DFT results

Calculations on a neutral O interstitial in HfRuP [P31m] (27-atom cell, from the pure elements) with r²SCAN (remark: doubtful: two programs disagree under PBEsol) yield a formation enthalpy of -1.41 eV.
With PBE+D3(BJ), we obtain for a sulfur atom occupying a selenium lattice site (site 3 of 3) in GaIn3TeSe3 [P3m1] (1 in every 12 substituted) a substitution energy E_sub of -0.21 eV.
Calculations on a 2D slab of P-AuBr (1 ML) with PET-OMAD-S (machine-learned potential) (remark: doubtful: it includes the strain energy of another functional's geometry) yield a ΔEf of -0.13 eV atom⁻¹.
With PET-MAD-S 1.6 (machine-learned potential), we obtain for NbTiCN [R3m] an atomic volume of 10.5 Å^3/atom.
With PBEsol, we obtain for rhombohedral AlBiO3 (11-20) [R3c] (10.7-Å-thick slab) an electron affinity (EA) of 3.74 eV.
Calculations on a 2D slab of 1T-HfS2 [P-3m1] (2-layer) with PET-OMAD-S+D3(BJ) (machine-learned potential) yield a cleaving energy of 0.69 J m-2.
Calculations on GaB3Sb2P2 [Cmm2] with PW91 (remark: doubtful: it includes the strain energy of another functional's geometry) yield an enthalpy of mixing ΔH_mix from the P-43m end members GaB3P4 and GaB3Sb4 of 111.8 meV/atom.
With optB88-vdW, we obtain for the neutral carbon interstitial in NiPdSi4 [R-3m] (24-atom host supercell) a N(E) within ~0.4 eV of EF of 0.297 states/eV per atom.
With GLLB-SC, we obtain for a 2D slab of 3R-GaSe (3-layer) an electron effective mass m* of 0.15 m_e.
Calculations on Co substituting for Fe in LaFeSi [P4/nmm] (1 in 8) with PBEsol yield a substitution energy E_sub of -0.43 eV.
Calculations on Ga3AlSc4O12 [R3] with SevenNet-l3i5 (machine-learned potential) (remark: doubtful: the cell and its end members may not have kept one structure) yield an enthalpy of mixing ΔH_mix from the R32 end members ScGaO3 and ScAlO3 of 0.033 meV/atom.
With PBEsol, we obtain for a (010) slab of ordered W0.5Mo0.5Si2 (thickness ≈ 8 Å, indexed as {001} in the underlying tetragonal cell, Ge substituted for the outermost Si) an electron work function of 4.43 eV.